At the PBEsol level, AuCuRb$_2$Se$_2$ (C2/m) (-2% uniaxial strain parallel to [001]) shows a lowest zone-center optical phonon frequency (negative if imaginary) of 25.62 cm^-1, an orientationally averaged electronic relative permittivity ε$_r$,∞ of 5.263 and a direction-averaged n(0) of 2.294. According to HISS, anti-CdI2-type Ti2O (P-3m1) (-1% uniaxial strain along [1-100]) has a lowest zone-center optical phonon frequency (negative if imaginary) of 195.8 cm^-1. At the PET-OMAD-S (machine-learned potential) level, CrMgO$_6$Sr$_2$ (I4/m) shows a lowest zone-center optical phonon frequency (negative if imaginary) of 20.61 cm^-1. According to PBEsol, N$_3$WY (Pm) has a lowest zone-center optical phonon frequency (negative if imaginary) of 143.6 cm^-1. At the r2SCAN level, Be$_4$GaIr (F$\bar{4}$3m) shows a lowest zone-center optical phonon frequency (negative if imaginary) of 182.4 cm^-1, a lattice thermal conductivity (κ$_{xx}$ + κ$_{yy}$ + κ$_{zz}$)/3 at 300 K of 22.43 W/(m·K) and an isotropic average of the lattice thermal conductivity tensor at 300 K in the absence of isotopic disorder of 22.67 W/(m·K). At the PET-MAD-S 1.6 (machine-learned potential) level, Ag$_2$AuIn (Pmmm) shows a lowest zone-center optical phonon frequency (negative if imaginary) of 69.34 cm^-1. According to r2SCAN, P$_3$S$_2$TeY$_6$ (C2/m) (sheared by +3.38% between the [100] and [010] axes) has a lowest zone-center optical phonon frequency (negative if imaginary) of 98.13 cm^-1. According to MACE-MPA-0 (machine-learned potential), rhombohedral GeTe (+1% strain along the [1$\bar{1}$00] axis, no transverse cell relaxation) has a lowest zone-center optical phonon frequency (negative if imaginary) of 106.9 cm^-1.